Computed values

## amorphous SiO2 with 4.1 OH per nm², band of the scissor of CH2 bonded to C and O (mixed with the antisymmetric deformation of CH3 bonded to C; one mode per cell) at the reacting site after the step O-H* + SiMe3(OEt) → O-SiMe2(OEt)* + CH4, 1.5 nm² cell
r²SCAN+rVV10 results
remark: not checked against measurements; one small patch, and a learned potential made the glass; the product may have lower forms
absolute IR intensity A per cell (E-field perpendicular to the surface): 0.5 km/mol